Simulation summary

[DFT (PBEsol)] ScNi5 (space group Cmmm) (remark: without LO-TO splitting): highest zone-center phonon frequency = 286 cm-1
[r2SCAN meta-GGA] TiNbVBi (space group #139) (remark: without LO-TO splitting): highest zone-center phonon frequency = 255 cm-1
[r2SCAN meta-GGA] ZrTiNi2Ge4 (space group #99), external pressure of 20 GPa (remark: without LO-TO splitting): highest zone-center phonon frequency = 327 cm-1
[r2SCAN meta-GGA] Ca3Zn (space group Pm-3m), on the lattice of Ca3Mg: density of states within about 0.2 eV of the Fermi level = 1.041 states/eV per atom
[GFN1-xTB (tight binding)] Ti3SeS (space group #63): lowest optical phonon at the zone centre (negative if imaginary) = 30.62 cm⁻¹
[DFT (PBEsol)] Cs2ZnCl2Br2 (space group I4/mmm): lowest optical phonon at the zone centre (negative if imaginary) = -57.87 cm⁻¹, mean electronic relative permittivity = 3.323, long-wavelength refractive index (mean over directions) = 1.823, birefringence (extraordinary less ordinary index) = -0.030
[DFT (PBEsol)] Na2AsInTe4 (space group #10): volume = 28.7 Å³/atom
[HSE06 hybrid DFT] RhNiP (space group #216): density of states within about 0.2 eV of the Fermi level = 0.351 states/eV per atom, mean Fermi velocity = 6.099 10⁵ m/s